Calculated properties

orthorhombic ordered Mo₀.₅W₀.₅Te₂ [No. 25] | SCAN (remark: doubtful: it includes the strain energy of another functional's geometry) | energy of mixing from MoTe2 and WTe2 in the P-6m2 structure -1.428 meV/atom
hexagonal ordered Mo₀.₂₅W₀.₇₅Te₂ [No. 187] | PET-MAD-S 1.6 (machine-learned potential) (remark: doubtful: it includes the strain energy of another functional's geometry) | energy of mixing from MoTe2 and WTe2 in the P-6m2 structure 2.946 meV/atom